First-principles data

Br2CTi2 [R-3m] | r²SCAN+D3 | net magnetic moment μ: 0.0 Bohr magnetons per atom
Pd6Si2P [P-62m] | r²SCAN | net magnetic moment μ: 0.0 Bohr magnetons per atom
Cs4IrO4 [C2/m] | r²SCAN | net magnetic moment μ: 0.0 Bohr magnetons per atom
Cs3K2NaSb2 [Pmn21] | PBE | net magnetic moment μ: 0.0 Bohr magnetons per atom
Cl6K3Sc [P21/c] | r²SCAN+rVV10 | net magnetic moment μ: 0.0 Bohr magnetons per atom
cubic antiperovskite manganese copper nitride | r²SCAN (remark: the magnetic order is undecided) | net magnetic moment μ: 2.1 Bohr magnetons per atom
CdNaSb [P63/mmc] | HSEsol | net magnetic moment μ: 0.0 Bohr magnetons per atom
HgKSnY [F-43m] | r²SCAN | net magnetic moment μ: 0.0 Bohr magnetons per atom
AgCa2LaSe4 [I4/mmm] | r²SCAN | net magnetic moment μ: 0.0 Bohr magnetons per atom
Ca3Ir3Nd2O12 [P-62m] | PBE (remark: 4f moments left out) | net magnetic moment μ: 0.0 Bohr magnetons per atom
MgNiO2 [P4/mmm] | r²SCAN+U | net magnetic moment μ: 0.0 Bohr magnetons per atom
O6Pb2ThTi [P4mm] | r²SCANh | net magnetic moment μ: 0.0 Bohr magnetons per atom
Ba2Zn2TiN4 [P42/mcm] | r²SCAN+rVV10 | net magnetic moment μ: 0.0 Bohr magnetons per atom
Ni2S10V5 [C2/m] | r²SCAN | net magnetic moment μ: 0.3 Bohr magnetons per atom
EuPd2Sb2 [P4/nmm] | r²SCAN | net magnetic moment μ: 0.0 Bohr magnetons per atom
phenakite-type GaLiO4Si | r²SCAN | net magnetic moment μ: 0.0 Bohr magnetons per atom